First-principles data

formula; case; theory; remark; solution energy E_sol (gas-phase reference, negative = bound) [eV]
low-density amorphous SiO₂; one CO molecule, most stable location in one simulation box, center-to-nearest-atom distance in undisturbed glass: 3.02 Å, shortest contact: C···O 3.00 Å; rev-vdW-DF2 on r2SCAN+rVV10 geometries; "not checked against measurements; the glass is a bond-switching model"; -0.26
amorphous SiCN:H with a hydrogen content of 21 at.% (simulation cell Si₄₆N₃₂C₂₆H₂₈); one triplet O2 molecule, most stable location in one simulation box, center-to-nearest-atom distance in undisturbed glass: 2.15 Å, shortest contact: O···H 2.10 Å; PBE0-D3(BJ) on r2SCAN+rVV10 geometries; "not checked against measurements; the glass is a bond-switching model; the search can miss sites where the gas takes an electron or reacts; for the intact gas, which may also react with the glass"; 0.14